Task: estimate the GGA-PBE result for CsCl-type LiMg.
Answer: density of electronic states g(E) within roughly 0.2 eV on either side of the Fermi level 0.412 states/eV per atom and average band velocity magnitude at E_F 9.235 10⁵ m/s

Task: estimate the GGA-PBEsol result for a (110) slab of GeMoSi (C2/m, No. 12) (film 12.0 angstroms in thickness).
Answer: density of electronic states g(E) within roughly 0.2 eV on either side of the Fermi level 0.498 states/eV per atom

Task: estimate the revPBE result for a (110) slab of face-centered cubic titanium (film 14.3 angstroms in thickness).
Answer: density of electronic states g(E) within roughly 0.2 eV on either side of the Fermi level 1.550 states/eV per atom

Q: What does revPBE give for the (0001) surface of Ag (R-3m) (14.0 Å film)?
A: The density of electronic states g(E) within roughly 0.2 eV on either side of the Fermi level is 0.293 states/eV per atom.

Task: estimate the GGA-PBEsol result for a (100) slab of CuPd3 (I4/mmm, No. 139) (film 7.6 angstroms in thickness).
Answer: density of electronic states g(E) within roughly 0.2 eV on either side of the Fermi level 1.373 states/eV per atom

Task: estimate the LDA (VWN) result for a (10-10) slab of Co2Pd (P-3m1, No. 164) (film 11.4 angstroms in thickness).
Answer: density of electronic states g(E) within roughly 0.2 eV on either side of the Fermi level 1.141 states/eV per atom, spin polarisation near the Fermi level -73.69 % and highest spin moment of any atom 1.938 Bohr magnetons

Q: What does rVV10 give for a (001) slab of rock-salt hafnium carbide (film 11.6 angstroms in thickness)?
A: The density of electronic states g(E) within roughly 0.2 eV on either side of the Fermi level is 0.149 states/eV per atom.

Q: What does GGA-PBEsol give for TiPdGe (P-62m)?
A: The density of electronic states g(E) within roughly 0.2 eV on either side of the Fermi level is 0.549 states/eV per atom.

Q: What does GGA-PBEsol give for the (110) surface of NbW4 (I4/mmm) (4.5 Å film)?
A: The density of electronic states g(E) within roughly 0.2 eV on either side of the Fermi level is 1.115 states/eV per atom.

Task: estimate the GGA-PBE result for a (11-20) slab of N4Nb3V (P-6m2, No. 187) (film 5.8 angstroms in thickness).
Answer: density of electronic states g(E) within roughly 0.2 eV on either side of the Fermi level 0.715 states/eV per atom

Q: What does DFT-LDA give for L12 Fe3Ni (Pm-3m, No. 221)?
A: The density of electronic states g(E) within roughly 0.2 eV on either side of the Fermi level is 1.702 states/eV per atom, the average band velocity magnitude at E_F is 2.226 10⁵ m/s, the spin polarisation near the Fermi level is 31.11 % and the highest spin moment of any atom is 1.648 Bohr magnetons.

Task: estimate the DFT-LDA result for a (100) slab of NiSi2Ti (Pmn21, No. 31) (film 9.5 angstroms in thickness).
Answer: density of electronic states g(E) within roughly 0.2 eV on either side of the Fermi level 0.473 states/eV per atom

Q: What does GGA-PBE give for a (010) slab of ordered Hf0.5Zr0.5Si (Pmc21, No. 26) (film 5.3 angstroms in thickness)?
A: The density of electronic states g(E) within roughly 0.2 eV on either side of the Fermi level is 1.051 states/eV per atom.

Q: What does rev-vdW-DF2 give for a (001) film of TaW2 (about 14 Å thick ({110} on the underlying cubic axes), with Re for the outermost W)?
A: The density of electronic states g(E) within roughly 0.2 eV on either side of the Fermi level is 0.640 states/eV per atom.

Q: What does PBE+rVV10L give for a (110) film of PtAl (about 13 Å thick, with Ga for the outermost Al)?
A: The density of electronic states g(E) within roughly 0.2 eV on either side of the Fermi level is 0.383 states/eV per atom.

Q: What does GGA-PBE give for a (110) slab of AgCdSb (F-43m, No. 216) (film 4.6 angstroms in thickness)?
A: The density of electronic states g(E) within roughly 0.2 eV on either side of the Fermi level is 0.197 states/eV per atom.